Simulation summary

At the DFT-PBE level, trigonal CuAl$_{3}$(10$\bar{1}$0) surface (space group P$\bar{3}$m1, no. 164) (9.7 Å thick) shows a density of states within about 0.2 eV of the Fermi level of 0.316 states/eV per atom.

According to PBE+D3(BJ), a freestanding sheet of monoclinic HfSSe (space group C2/m, no. 12) (3L) (remark: doubtful) has an electron effective mass of 0.33 m_e.

At the AM05 level, Cu3TeS3Cl (space group R3m) shows a formation energy of -0.16 eV/atom.

At the DFT-r2SCAN level, the $\mathrm{Al_{Ge}}$ defect (next to 4 Ge) in cubic ordered Si$_{0.125}$Ge$_{0.875}$ (space group P$\bar{4}$3m, no. 215) (1 in every 56 substituted) (remark: doubtful: it includes the strain energy of another functional's geometry) shows a substitution energy of 0.08 eV.

At the DFT-PBE level, tetragonal TiVO$_{4}$(100) surface (space group I$\bar{4}$m2, no. 119) (3.8 Å thick) shows a surface energy of 0.39 J/m2.

According to DFT (LDA), monoclinic ordered MoS$_{0.75}$Te$_{1.25}$ (space group Pm, no. 6) has a computed widest gap near the Fermi level of 0.618 eV and a computed gap between filled and empty levels of 0.618 eV.

At the DFT-PBE level, a neutral N vacancy (next to 2 B) in AlB2N3 (space group Cm) (30-atom cell) shows a net spin moment of the cell of 1 μB and a largest spin moment on one atom of 0.067 μB.

Experimentally, Co (Fm-3m) has a saturation moment per atom of 1.7 μB (fcc, bulk phase value). At the DFT (LDA) level, face-centered cubic cobalt metal shows a magnetic moment of 1.69 μB/atom.

According to DFT (LDA), tetragonal ditantalum silicide(101) surface (space group I4/mcm, no. 140) (9.8 Å thick) (remark: doubtful: it includes the strain energy of another functional's geometry) has a surface energy of 3.09 J/m2.

At the LDA (VWN) level, a freestanding sheet of monoclinic ordered Bi$_{2}$Se$_{1.5}$Te$_{1.5}$ (space group P2/m, no. 10) (1 ML) shows a computed band gap of 0.86 eV.

According to DFT (LDA), the (010) surface of GaB2N2As (space group Cm) (9.1 Å film) (remark: doubtful: the cells may differ in a second way, such as a distortion that only some of them made, so their differences needn't come from the stated change) has a mean distance to the nearest neighbour of 1.616 Å, a distance between the film's outermost nuclei of 10.02 Å and a shortest distance between two atoms of 1.402 Å.

According to DFT-PBEsol, a slab cut parallel to the (11$\bar{2}$0) plane of SrLa (with a thickness of about 8 Å) has a lattice constant a of 6.443 Å, a lattice constant b of 6.671 Å, a mean distance to the nearest neighbour of 3.552 Å and a height between the outermost atoms of 6.374 Å.

At the DFT-PBE level, the $\mathrm{Va_{P}}^{×}$ defect (site 3 of 3) in a sheet of germanium monophosphide (supercell of 36 atoms) shows a height between the outermost atoms of 5.038 Å, a mean outward shift of the defect site's first shell of neighbours of -0.153 Å and a largest shift of a host atom of 0.301 Å.

At the DFT-PBE level, the $\mathrm{Cu_{i}}^{×}$ defect in triclinic Ga$_{5}$AlP$_{6}$ (space group P1, no. 1) (24-atom supercell, elemental reference states) shows a formation energy of 1.93 eV.

According to DFT (LDA), NiAs-type chromium monoantimonide(10$\bar{1}$0) surface (6.7 Å thick) (remark: doubtful) has a density of states within about 0.2 eV of the Fermi level of 0.876 states/eV per atom.

According to LAK, the $\mathrm{Ru_{Fe}}$ defect in rhombohedral FeNiAs$_{4}$ (space group R$\bar{3}$m, no. 166) (1 in every 4 substituted) has a density of states within about 0.4 eV of the Fermi level of 0.508 states/eV per atom.